{"compound": "layered α-LiAlO2", "system": "ε_biax = +2.4% in the (0001) plane, all other strains zero", "method": "GGA-PBE", "remark": "without LO-TO splitting", "highest phonon wavenumber at q = 0 (without LO–TO splitting) [1/cm]": 675}